Computed values

Cu2MoSe4 (space group I-42m) | r²SCAN+rVV10 | magnetic moment per atom: 0.0 Bohr magnetons per atom
Bi2O2(TeO3) (space group Aem2) | r²SCAN | magnetic moment per atom: 0.0 Bohr magnetons per atom
Sc6Zr2N (space group C2/c) | r²SCAN | magnetic moment per atom: 0.3 Bohr magnetons per atom
CaThV2O8 (space group I-4m2) | HSE06 | magnetic moment per atom: 0.0 Bohr magnetons per atom
tetragonal YSi2 | r²SCAN+rVV10 | magnetic moment per atom: 0.0 Bohr magnetons per atom
TlY5Te5 (space group Cm) | r²SCAN | magnetic moment per atom: 0.0 Bohr magnetons per atom
ordered Hg0.5Zn0.5Te0.75S0.25 (space group C2) | r²SCAN+rVV10 | magnetic moment per atom: 0.0 Bohr magnetons per atom
Rb2S3 (space group Cmc2_1) | PBEsol | magnetic moment per atom: 0.0 Bohr magnetons per atom
LaSc4Pd5 (space group P4/mmm) | r²SCAN | magnetic moment per atom: 0.0 Bohr magnetons per atom
Ag2PbCdTe3S (space group Cm) | r²SCAN+rVV10 | magnetic moment per atom: 0.0 Bohr magnetons per atom
MoAl5 (space group R-3c) | r²SCAN | magnetic moment per atom: 0.0 Bohr magnetons per atom
MgZn2P2 (space group P-3m1) | r²SCAN+rVV10 | magnetic moment per atom: 0.0 Bohr magnetons per atom
TiMn2Ga5 (space group I4/mmm) | r²SCAN | magnetic moment per atom: 0.7 Bohr magnetons per atom
Hf5GaSn3 (space group P6_3/mcm) | r²SCAN | magnetic moment per atom: 0.0 Bohr magnetons per atom
A15 Mo3Al | r²SCAN | magnetic moment per atom: 0.0 Bohr magnetons per atom
HfVBr6 (space group P-31m) | r²SCAN+U | magnetic moment per atom: 0.0 Bohr magnetons per atom